CaPN in P21/m, No. 11 by SCAN+rVV10 → ΔE_f -1.07 eV atom⁻¹
LaAu4 in I4/mmm, No. 139 by DFT (LDA) (remark: doubtful: it includes the strain energy of another functional's geometry) → ΔE_f -0.53 eV atom⁻¹
CsPN2 in Fd-3m, No. 227 by BLYP (remark: doubtful: it includes the strain energy of another functional's geometry) → ΔE_f -0.24 eV atom⁻¹
Fe4Pt5 in I4/mmm by MACE-MPA-0 (machine-learned potential) → ΔE_f -0.17 eV atom⁻¹
cubic SrF2 in Fm-3m, No. 225 by RPA@r²SCAN → ΔE_f -4.20 eV atom⁻¹ [experimental value: formation enthalpy = -1217 kJ/mol (fluorite)]
MgHgS2 in P3m1, No. 156 by DFT (r2SCAN) → ΔE_f -0.94 eV atom⁻¹
Ca4Pd4ZnHg in C2/m, No. 12 by optB86b-vdW (remark: doubtful: it includes the strain energy of another functional's geometry) → ΔE_f -0.69 eV atom⁻¹
Mg4S2SeTe in I-42m, No. 121 by DFT (PBEsol) → ΔE_f -1.19 eV atom⁻¹
Ga4B2As3Sb3 in P3m1, No. 156 by DFT (r2SCAN) → ΔE_f 0.10 eV atom⁻¹
SrCu4In in F-43m, No. 216 by rev-vdW-DF2 (remark: doubtful: it includes the strain energy of another functional's geometry) → ΔE_f -0.10 eV atom⁻¹
ScNaS2 in R-3m, No. 166 by DFT (r2SCAN) → ΔE_f -1.76 eV atom⁻¹
CaNiAsN in P4/nmm, No. 129 by DFT (LDA) → ΔE_f -0.87 eV atom⁻¹
Ti2WIn in P4/mmm, No. 123 by DFT (r2SCAN) → ΔE_f -0.23 eV atom⁻¹
Ti3WC2As2 in P3m1, No. 156 by hybrid DFT (HSE06) (remark: doubtful: it includes the strain energy of another functional's geometry) → ΔE_f -0.84 eV atom⁻¹
Sc2NiSb in Amm2 by hybrid DFT (HSE06) → ΔE_f -0.78 eV atom⁻¹
TaRuAl in Imma, No. 74 by DFT (r2SCAN) → ΔE_f -0.41 eV atom⁻¹